First-principles data

Q: What does DFT-HSE06 give for Au on C's site in C [Fd-3m] (charge 0, spin 3/2, about Td symmetry, nucleus: Au with 4 C at 1.91 Å, part of the defect and with the most spin) (remark: transition-metal guests' couplings missed their lab check; the orbital term is left out, and may be large)?
A: The A(¹⁹⁷Au) principal value (smallest in magnitude) is -84.7 MHz, the principal component of the ¹⁹⁷Au HFC tensor with the middle absolute value is -84.7 MHz, the largest-magnitude principal value of the ¹⁹⁷Au hyperfine tensor is -84.7 MHz and the ¹⁹⁷Au isotropic hyperfine coupling from core spin polarization is -14.4 MHz.